Task: estimate the BLYP result for CaLaIrIn (No. 38).
Answer: formation energy -0.6 eV per atom

Task: estimate the r²SCAN result for Au2In2TeSe3 (No. 1).
Answer: maximum zone-centre vibrational frequency of the computational cell 228.3 cm⁻¹ and mixing enthalpy with respect to P1 AuInTe2 and P1 AuInSe2 4.579 meV per atom

Q: What does PBEsol give for KRb2TeF (No. 123)?
A: The mh* (harmonic average over directions) is 0.575 m_e, the shear modulus (VRH average) is 13.30 GPa, the E_Hill is 32.94 GPa, the C11 is 44.41 GPa and the C12 is 7.59 GPa.

Q: What does PET-OMat-S+D3(BJ) (machine-learned potential) give for BaMg2As2O8 (No. 148)?
A: The bulk modulus is 68 GPa.

Q: What does optB88-vdW give for CaZnGe (Cmcm)?
A: The density of states within about 0.4 eV of the Fermi energy is 0.270 states/eV per atom.

Task: estimate the r²SCAN result for VNbCN (P4/nmm).
Answer: formation energy -0.9 eV per atom

Task: estimate the PBEsol result for Pd2Si (P-62m).
Answer: formation energy -0.8 eV per atom
As measured, Pd2Si (P-62m) has a formation enthalpy of -240 kJ/mol, or -0.828 eV/atom (298 K).

Task: estimate the HSE06 result for Ir2Ni (No. 164) (+1% uniaxial strain along [11-20]).
Answer: cell volume per atom 13 Å3/atom

Task: estimate the LDA result for AgHfNbO5 (C2/c) (remark: doubtful).
Answer: mh* (harmonic average over directions) 3.963 m_e

Task: estimate the optB88-vdW result for SnVS4 (No. 160).
Answer: net spin moment 0.2 μB per atom

Task: estimate the PET-MAD-S 1.6 (machine-learned potential) result for ZnY3N (No. 221).
Answer: cell volume per atom 22 Å3/atom

Q: What does B1WC give for Zn2Ga3AlO8 (No. 166)?
A: The theoretical band-gap energy is 4.4 eV.

Q: What does MACE-MPA-0 (machine-learned potential) give for Ag4Zn2Al (No. 139) (remark: doubtful: it relaxed to a cell whose proportions differ from the given one's by over 8%)?
A: The bulk modulus is 76 GPa.

Q: What does PET-OMat-S+D3(BJ) (machine-learned potential) give for TlSiS3 (No. 162)?
A: The lowest zone-centre optic mode frequency (negative when imaginary) is 18.84 cm⁻¹.

Task: estimate the HSE06 result for 10H-zinc sulphide (No. 186) (+1.5% biaxial strain in the (11-20) plane, other dimensions held).
Answer: theoretical direct band gap 3.204 eV
Experiment gives unstrained ZnS (cubic, F-43m) a band gap of 3.68 eV (298 K).

Task: estimate the PBEsol result for MgTlBiCl6 (No. 149) (remark: without LO-TO splitting).
Answer: top zone-centre optical mode 272 cm⁻¹

Q: What does MACE-MPA-0 (machine-learned potential) give for MgCd5Se6 (No. 21)?
A: The cell volume per atom is 30 Å3/atom.

Task: estimate the HISS result for HfBe2 (No. 191).
Answer: theoretical band-gap energy 0.0 eV

Task: estimate the PET-OMAD-S (machine-learned potential) result for Y2PtIn (No. 123).
Answer: bulk modulus 75 GPa

Q: What does mTASK give for Sr4SSe3 (No. 47)?
A: The theoretical band-gap energy is 4.3 eV.

Q: What does r²SCAN give for La4S2TeSeH4 (No. 12) (-1.5% biaxial strain in the (010) plane)?
A: The longest center-to-vertex distance in the S coordination polyhedron is 3.035 Å and the lattice strain perpendicular to the (010) planes is 0.871 %.

Q: What does r²SCAN give for magnesium metastannate (No. 155) (remark: without LO-TO splitting)?
A: The top zone-centre optical mode is 666 cm⁻¹.

Task: estimate the MN12-SX result for trigonal LN.
Answer: theoretical direct band gap 5.429 eV
When it is measured, the smallest direct gap is 4.3 eV (single crystal, 298 K, direct transition).

Task: estimate the r²SCANh result for orthorhombic GeS (Pnma) (+0.8% uniaxial strain along [001]).
Answer: theoretical band-gap energy 1.8 eV
Experimentally, unstrained GeS (Pnma) has a band gap of 1.8 eV (300 K).

Q: What does PBEsol give for MgAuZn2 (No. 139)?
A: The density of states within about 0.2 eV of the Fermi energy is 0.206 states/eV per atom, the mean Fermi velocity ⟨vF⟩ is 10.54 10⁵ m/s, the shear modulus (VRH average) is 35.35 GPa, the E_Hill is 94.50 GPa, the C11 is 138.9 GPa and the C12 is 77.29 GPa.

Q: What does HSE06 give for AuZn2Al6 (No. 189) (remark: without LO-TO splitting)?
A: The top zone-centre optical mode is 297 cm⁻¹.

Task: estimate the PBEsol result for CdRuPdIn (No. 216).
Answer: bulk modulus 161 GPa

Q: What does optB88-vdW give for TiHf2 (No. 65)?
A: The density of states within about 0.2 eV of the Fermi energy is 1.890 states/eV per atom.

Task: estimate the N12 result for Ti3V3C2N4 (No. 156).
Answer: cell volume per atom 9 Å3/atom

Task: estimate the PBEsol result for LuPd2Ga2 (No. 139) (on the lattice of LuPd2Si2).
Answer: ρ × λ parallel to the c axis 11.95 10⁻¹⁶ Ω m²

Q: What does r²SCAN give for PdAuNiSn (No. 156) (on the lattice of InAuNiSn)?
A: The mean nearest-neighbour distance is 2.563 Å and the average distance from the Pd site to its 6 nearest neighbors is 2.740 Å.

Task: estimate the PBEsol result for Mg5CdTe3Se3 (No. 25).
Answer: bulk modulus 57 GPa